Computed values

compound	space group	theory	L* value	a*	b* (CIELAB color)	colour coordinate C* (CIELAB)
LaPtP	P-6m2	DFT (r2SCAN)	69	6	-2	6
Ag3BrCl3	P21/m	r2SCAN+rVV10	34	38	4	38
CaRh4B4	P42/n	DFT (r2SCAN)	75	0.00	1	1
PdAgGa3	C2/m	DFT (r2SCAN)	85	2	2	2
YNi2In3	Cmcm	DFT (r2SCAN)	78	0.00	0.00	0.00
Nb4ZnC3	P63/mmc	DFT (r2SCAN)	81	-3	0.00	3
Y3RhGa3Sn2	P-62m	DFT (r2SCAN)	78	-3	3	4
Ca2YAu6	C2/m	DFT (r2SCAN)	77	1	5	5
ScCoIr2B2	Cmmm	DFT (r2SCAN)	77	-1	3	3
ordered Sr0.5Ca0.5Pd	P4/mmm	DFT (r2SCAN)	82	2	12	13
PdBiAs2	C2/m	DFT (r2SCAN)	80	0.00	-1	1
RhPd2Cu	R3m	DFT (r2SCAN)	86	0.00	1	1
Sr2Pd9Al16	Immm	DFT (r2SCAN)	78	6	6	8
Ba3InBi	C2/m	r2SCAN+rVV10	69	0.00	0.00	0.00
La2YSi2	P4/mbm	DFT (r2SCAN)	77	0.00	0.00	0.00
Sc2Os5B4	Pbam	DFT (r2SCAN)	76	0.00	0.00	0.00
LaMgZn2Ga2	P-3m1	DFT (r2SCAN)	80	1	-2	2
YSc2RhPd2Sn3	Amm2	DFT (r2SCAN)	77	-3	5	6
Y4Ir2Zn	R-3m	DFT (r2SCAN)	70	4	5	6
Mg5Pd4Al	P4/mmm	DFT (r2SCAN)	87	1	4	4
Ca8Mg2Au	C2/m	DFT (r2SCAN)	85	-1	10	10
Y2BiSe	R-3m	r2SCAN+rVV10	62	3	-10	10
YPd2Au5	Pbam	DFT (r2SCAN)	78	1	5	5
Zr8C4O3	C2/m	DFT (r2SCAN)	80	-2	17	17
ScHf	P-6m2	DFT (r2SCAN)	79	-1	1	2
Mg2In7	P-31m	DFT (r2SCAN)	95	0.00	-1	1
AuInGa4	C2/m	DFT (r2SCAN)	92	1	0.00	1
Pd8Au2Al	C2/m	DFT (r2SCAN)	83	1	4	4
Li3Rh2Al4	P-3m1	DFT (r2SCAN)	80	6	7	10
SrCo3Ga2	P6/mmm	DFT (r2SCAN)	75	4	10	11
Sr2Pt8As	Amm2	DFT (r2SCAN)	82	1	5	6
Ba3RhZn	Pmmn	r2SCAN+rVV10	78	-2	-3	3